First-principles data

When Al2STeSe (space group Cc) is calculated with PBEsol, the polycrystalline shear wave velocity is 2.215 km s⁻¹ and the Debye temperature from elastic wave velocities is 246.6 K. We ran PBEsol on Ag2MnSiS3Se (space group Cm) and found that its lowest zone-centre optic mode frequency (negative when imaginary) is 37.05 cm⁻¹. When InGa4P5 (space group R3m) is calculated with PBEsol, the V/N is 21.1 Å^3/atom. When PbRuTeO6 (space group P312) (-2% biaxial strain in the (0001) plane) is calculated with LAK, the net magnetic moment μ is 0.22 μ_B/atom.